DFT results

Compound; Space group; Case; Method; Remark; Result
monoclinic HfO₂; P2₁/c, no. 14; In_Hf-Va_O, O sublattice position coordinated by 3 Hf atoms, mean separation 2.08 Å, total spin magnetization 1 μB (charge state 0), 0 μB (charge state -1); DD-r²SCAN; "one charge is never the lowest (negative U); the host also self-traps holes; such values missed their lab check"; "vertical emission energy if radiative (hole capture at charge -1) 2.29 eV; vertical photoionization energy (hole release from charge 0) 5.36 eV"
diamond cubic Si; Fd-3m; Ga on Si's site next to Pt on Si's site, net spin 1 μB at charge 0 and 0 μB at charge -1; HSE06; "the spin is unsure; such energies were too low in their lab check"; "vertical emission energy if radiative (electron capture at charge 0) 0.21 eV; vertical photoionization energy (electron release from charge -1) 0.57 eV; vertical emission energy if radiative (hole capture at charge -1) 0.57 eV; vertical photoionization energy (hole release from charge 0) 0.93 eV"
monoclinic ZrO₂; P2₁/c, no. 14; Te_O, on O bonded to 3 Zr at 2.09 Å on average, magnetization 0 μB per cell at charge +2 and 1 μB per cell at charge +1, not the lowest-energy form at charge +1; r²SCAN; "it has rearranged away from the named sites; one charge is never the lowest (negative U); such energies were too low in their lab check"; "vertical emission energy if radiative (electron capture at charge +2) 0.17 eV; vertical photoionization energy (electron release from charge +1) 2.99 eV"
α-Al2O3; R-3c; S on O's site, net spin 0 μB at charge +4 and 1 μB at charge +3; HSE06; "it has rearranged away from the named sites; one charge is never the lowest (negative U); an unsure charge correction; such energies were too low in their lab check"; "vertical emission energy if radiative (electron capture at charge +4) 2.21 eV; vertical photoionization energy (electron release from charge +3) 7.24 eV; vertical emission energy if radiative (hole capture at charge +3) 0.88 eV; vertical photoionization energy (hole release from charge +4) 5.90 eV"
4H-SiC; -; P_Si-Hᵢ, Si_h site, net magnetic moment 1 μB at q = +1 and 0 μB at q = 0, not the lowest-energy form but a metastable one at q = +1; DD-r²SCAN; "one charge is never the lowest (negative U); such values missed their lab check"; "vertical emission energy if radiative (electron capture at charge +1) 1.87 eV; vertical photoionization energy (electron release from charge 0) 3.48 eV; vertical photoionization energy (hole release from charge +1) 1.63 eV"
wurtzite GaN; P63mc; Li on Ga's site next to interstitial H, net spin 1 μB at charge 0 and 0 μB at charge -1; HSE06; such energies were too low in their lab check; "vertical emission energy if radiative (electron capture at charge 0) 1.96 eV; vertical photoionization energy (hole release from charge 0) 1.26 eV"
beta-Si₃N₄; P6₃/m, no. 176; C_Si-Hᵢ, μ_tot(q = +1) = 0 μB, μ_tot(q = 0) = 1 μB; DD-r²SCAN; "one charge is never the lowest (negative U); such values missed their lab check"; "vertical emission energy if radiative (electron capture at charge +1) 2.50 eV; vertical photoionization energy (electron release from charge 0) 4.90 eV; vertical emission energy if radiative (hole capture at charge 0) 2.05 eV; vertical photoionization energy (hole release from charge +1) 4.45 eV"
beta-Ga₂O₃; -; Cᵢ, μ_tot(q = +3) = 1 μB, μ_tot(q = +2) = 0 μB, q = +3 in a metastable atomic configuration; r²SCAN; "one charge is never the lowest (negative U); such energies were too low in their lab check"; vertical emission energy if radiative (electron capture at charge +3) 0.75 eV